Formula & Space group & Case & Functional & Remark & Effective mass of electrons [m_e] \\
\hline
Ba2LaNbO6 & C2/m & -1% biaxial strain in the (100) plane & GGA-PBE & - & 0.83 \\
trigonal HgZn5S6 & P3m1 & - & mBJ & - & 0.35 \\
cubic K2NaAsCl6 & Fm-3m & under an applied pressure of 1 GPa & PBE+rVV10L & - & 0.52 \\
rhombohedral ScAlO3 & R32 & +2.4% strain along the [0001] axis, no transverse cell relaxation & GGA-PBE & - & 1.78 \\
hexagonal Al6N5P & P-6m2 & - & PBE+D3(BJ) & - & 0.23 \\
Ge2Ga2O5 & P-3m1 & - & r2SCAN+rVV10 & - & 0.89 \\
monoclinic Sc2GaAlS6 & Cm & - & GGA-PBEsol & - & 0.40 \\
Mg3ZnTe4 & P-43m & +1% biaxial strain in the (111) plane & TPSS & - & 0.18 \\
As4Se3S3 & - & sheet, +2% uniaxial strain along a shortest lattice vector & GGA-PBE & - & 0.92 \\
tetragonal ordered Ge2.5Si0.5N4 & I-4 & - & r²SCAN & - & 0.28 \\
orthorhombic MgPb2S3 & Pmn2_1 & - & GGA-PBEsol & - & 0.21 \\
orthorhombic MgZnHgTe3 & Imm2 & (001) in-plane biaxial strain of +2%, no out-of-plane cell relaxation & GGA-PBEsol & - & 0.06 \\
rhombohedral NaCu3O2 & R-3m & - & WC & - & 2.38 \\
NaBiSeTe & P3m1 & - & GGA-PBE & - & 0.40 \\
geikielite (MgTiO3) & R-3 & - & GGA-PBEsol & doubtful & 3.34 \\
tetragonal SrBaTi2O6 & P4/mmm & +2% (001) biaxial strain & r2SCAN+D3(BJ) & - & 0.64 \\
NaNbN2 & R-3m & +3% biaxial strain in the (0001) plane & SCAN & - & 0.70 \\
rhombohedral ScBi2FeO6 & R3 & -1% (0001) biaxial strain & PBE+U & doubtful & 4.24 \\
monoclinic W2Mo2S3Te5 & Pm & - & optB88-vdW & - & 0.73 \\
trigonal Cd5HgS6 & P3m1 & - & GGA-PBEsol & - & 0.09 \\
rhombohedral Ge2BiSbTe5 & R3m & - & optB88-vdW & doubtful: the gap is so narrow that the bands may be inverted & 0.18 \\
orthorhombic SnGeSi2O8 & Cmmm & under an applied pressure of 5 GPa & GGA-PBEsol & - & 0.31 \\
monoclinic Pb2Sn2SeSTe2 & Pm & (001) in-plane biaxial strain of +1%, no out-of-plane cell relaxation & GGA-PBE & doubtful & 0.18 \\
monoclinic InGaO3 & C2/m & - & DFT-LDA & - & 0.18 \\